DFT results

Calculations on scandium diffusion via vacancies in Al1 Os1 (Pm3̄m, #221) (from substitutional Sc on the Os sublattice plus an Os vacancy, the most stable pair having Sc on an Al site) with r2SCAN (remark: this method missed its lab check; an upper bound) yield an activation energy of diffusion at a fixed vacancy concentration of 2.65 eV. Calculations on niobium diffusion via vacancies in tungsten disilicide (WSi₂) (I4/mmm, #139) (W-site substitutional–vacancy pair, vacancy also on the W site) with optB86b-vdW on r2SCAN geometries (remark: the same calculation in r2SCAN missed its lab check; may not be converged with the cell's size; a structure wasn't relaxed in its final electronic state; an upper bound) yield an activation energy of diffusion at a fixed vacancy concentration of 6.56 eV. Calculations on tantalum diffusion via vacancies in niobium trialuminide (NbAl₃) (I4/mmm, #139) (Al-site substitutional–vacancy pair, vacancy also on the Al site) with r2SCAN (remark: this method missed its lab check; an upper bound) yield an activation energy of diffusion at a fixed vacancy concentration of 0.98 eV. With optB86b-vdW on r2SCAN geometries, we obtain for gallium diffusion via vacancies in molybdenum phosphide (MoP) (P6̄m2, #187) (Mo-site substitutional–vacancy pair, vacancy also on the Mo site) (remark: the same calculation in r2SCAN missed its lab check; a structure wasn't relaxed in its final electronic state) an activation energy of diffusion at a fixed vacancy concentration of 3.22 eV. Calculations on cadmium diffusion via vacancies in titanium diboride (TiB₂) (P6/mmm, #191) (Ti-site substitutional–vacancy pair, vacancy also on the Ti site) with optB86b-vdW on r2SCAN geometries (remark: the same calculation in r2SCAN missed its lab check; may not be converged with the cell's size) yield an activation energy of diffusion at a fixed vacancy concentration of 5.28 eV. Calculations on Mg migration by the vacancy mechanism in RhAl (Pm-3m) (on Rh's site, paired with a vacancy of Rh) with PBEsol on r2SCAN geometries (remark: the same calculation in r2SCAN missed its lab check; an upper bound) yield an activation energy of diffusion at a fixed vacancy concentration of 3.48 eV. Calculations on bismuth diffusion via vacancies in titanium disilicide (TiSi₂) (Fddd, #70) (substituting for Si, as a complex with a vacant Si site, axes ordered a < b < c) with optB86b-vdW on r2SCAN geometries (remark: the same calculation in r2SCAN missed its lab check) yield an activation energy of diffusion at a fixed vacancy concentration of 0.41 eV. Calculations on nickel diffusion via vacancies in niobium carbide (NbC) (Fm3̄m, #225) (C-site substitutional–vacancy pair, vacancy also on the C site) with PBEsol on r2SCAN geometries (remark: the same calculation in r2SCAN missed its lab check; the ideal crystal is unstable in this method) yield an activation energy of diffusion at a fixed vacancy concentration of 2.64 eV. Calculations on zinc diffusion via vacancies in nickel disilicide (NiSi₂) (Fm3̄m, #225) (Si-site substitutional–vacancy pair, vacancy also on the Si site) with PBEsol on r2SCAN geometries (remark: the same calculation in r2SCAN missed its lab check; an upper bound) yield an activation energy of diffusion at a fixed vacancy concentration of 1.46 eV. With r2SCAN, we obtain for Mg migration by the vacancy mechanism in ZrSi2 (Cmcm) (on Si's site, paired with a vacancy of Si, axes c < a < b) (remark: this method missed its lab check) an activation energy of diffusion at a fixed vacancy concentration of 1.36 eV. Calculations on gallium diffusion via vacancies in titanium monosilicide (TiSi) (Pnma, #62) (replacing silicon, paired with a silicon vacancy, with b < c < a) with RPBE on r2SCAN geometries (remark: the same calculation in r2SCAN missed its lab check) yield an activation energy of diffusion at a fixed vacancy concentration of 2.74 eV. Calculations on rhodium diffusion via vacancies in tantalum nitride (TaN) (P6̄m2, #187) (Ta-site substitutional–vacancy pair, vacancy also on the Ta site) with r2SCAN (remark: this method missed its lab check) yield an activation energy of diffusion at a fixed vacancy concentration of 2.48 eV. Calculations on Cd migration by the vacancy mechanism in CoSi2 (Fm-3m) (on Si's site, paired with a vacancy of Si) with r2SCAN (remark: this method missed its lab check; a structure wasn't relaxed in its final electronic state) yield an activation energy of diffusion at a fixed vacancy concentration of 0.86 eV. Calculations on K migration by the vacancy mechanism in Ta2N (P-31m) (on Ta's site, paired with a vacancy of Ta) with r2SCAN (remark: this method missed its lab check) yield an activation energy of diffusion at a fixed vacancy concentration of 3.53 eV. With PBEsol on r2SCAN geometries, we obtain for germanium diffusion via vacancies in tantalum hemicarbide (Ta₂C) (P3̄m1, #164) (Ta-site substitutional–vacancy pair, vacancy also on the Ta site) (remark: the same calculation in r2SCAN missed its lab check) an activation energy of diffusion at a fixed vacancy concentration of 2.89 eV. With PBEsol on r2SCAN geometries, we obtain for beryllium diffusion via vacancies in titanium carbide (TiC) (Fm3̄m, #225) (Ti-site substitutional–vacancy pair, vacancy also on the Ti site) (remark: the same calculation in r2SCAN missed its lab check; a lower path may be missing; may be too low, as another hop didn't converge) an activation energy of diffusion at a fixed vacancy concentration of 3.64 eV.